Task: estimate the rev-vdW-DF2 result for the reaction HCl* → Cl* + H* on Al/Rh-terminated RhAl(110) precovered with 7.9 P per nm² (slab cell with a surface area of 1.01 nm²) (remark: the layer has a lower arrangement that the search missed; the surface itself rearranges; the search may have missed a lower arrangement of the layer).
Answer: Cl-H distance in the transition state (breaking bond) 1.45 Å, magnitude of the transition state's imaginary frequency (rigid slab) 32 cm-1, net Bader charge on the adsorbate in the transition state -0.23 e and zero-point correction to the forward barrier -0.04 eV